Simulation summary

Calculations on Nd6 O12 Ru1 (R-3) with r2SCAN yield a density of 6.70 g/cm³ and an energy above competing phases of 34 meV/atom.
With r2SCAN, we obtain for yttrium borate (YBO3) (Cmcm) a density of 4.50 g/cm³, an energy above competing phases of -82 meV/atom and a cohesive energy of 7.14 eV/atom.
Calculations on Ba1 Li6 Pt6 (Immm) with r2SCAN yield a density of 10.36 g/cm³, an energy above competing phases of 5 meV/atom, a cohesive energy of 4.19 eV/atom and a states at Fermi level of 0.30 per eV per atom.
With r2SCAN, we obtain for SrSiO3 (P-1) a density of 3.84 g/cm³, an energy above competing phases of 16 meV/atom and a cohesive energy of 6.23 eV/atom. Measurements on SrSiO3 (hexagonal SrSiO3) find a density of 3.65 g/cm³ (single crystal).
Calculations on In1 Mn2 Pd4 Sb1 (R-3m) with r2SCAN yield a density of 9.78 g/cm³, an energy above competing phases of 22 meV/atom, a cohesive energy of 3.99 eV/atom and a states at Fermi level of 0.37 per eV per atom.
Calculations on cobalt gallate (CoGa2O4) (Fd-3m) with r²SCAN+U yield a density of 5.98 g/cm³ and an energy above competing phases of -50 meV/atom.
With r2SCAN, we obtain for Fe5Ir3 (Cmmm) a density of 13.47 g/cm³, an energy above competing phases of 10 meV/atom, a cohesive energy of 5.75 eV/atom and a states at Fermi level of 0.30 per eV per atom.
Calculations on Mg1 O9 V4 (P4/n) with r²SCAN+U yield a density of 3.84 g/cm³ and an energy above competing phases of 57 meV/atom.
Calculations on Ba1 O5 Pt1 Y2 (P4/mbm) with r2SCAN yield a density of 7.77 g/cm³, an energy above competing phases of 10 meV/atom and a cohesive energy of 6.29 eV/atom.
Calculations on DyNbO4 (I41/a) with HSE06 yield a density of 7.19 g/cm³ and an energy above competing phases of -99 meV/atom.
Calculations on As4 Ga4 Hg1 Se1 (Imm2) with r²SCAN+rVV10 yield a density of 6.04 g/cm³, an energy above competing phases of 16 meV/atom and a cohesive energy of 3.18 eV/atom.
With r2SCAN, we obtain for zinc orthovanadate (Zn3V2O8) (Cmce) a density of 4.91 g/cm³, an energy above competing phases of 0 meV/atom and a cohesive energy of 4.96 eV/atom. Experiment gives Zn3V2O8 (Cmce) a density of 5 g/cm³.
Calculations on CaY (R-3m) with optB86b-vdW yield a density of 3.05 g/cm³, an energy above competing phases of 50 meV/atom and a states at Fermi level of 1.89 per eV per atom.
With r2SCAN, we obtain for Ni1 O4 V1 (C2/m) a density of 4.39 g/cm³, an energy above competing phases of 60 meV/atom and a cohesive energy of 5.30 eV/atom.
Calculations on Al2 Mg1 N4 Si1 (Pmn2_1) with r2SCAN yield a density of 3.21 g/cm³, an energy above competing phases of 4 meV/atom and a cohesive energy of 5.59 eV/atom.
Calculations on Hf1 O6 Si2 (C2/c) with r2SCAN yield a density of 4.82 g/cm³, an energy above competing phases of 50 meV/atom and a cohesive energy of 6.90 eV/atom.